First-principles data

r2SCAN predicts that Sr8O7(O2) [P4/mmm] has a B_0 of 90 GPa.
r2SCAN gives LaAu3O6 [C2/c] a B_0 of 85 GPa.